First-principles data

| compound | space group | method | result |
|---|---|---|---|
| Ca$_{5}$P$_{3}$ | I4/mcm | r2SCAN+rVV10 | mean Bader charge (Ca) 1.34 e; mean Bader charge (P) -2.09 e |
| Pd$_{3}$P$_{2}$S$_{8}$ (palladium thiophosphate) | P-3m1 | r2SCAN+rVV10 | mean Bader charge (Pd) 0.39 e; mean Bader charge (P) 1.68 e; mean Bader charge (S) -0.57 e |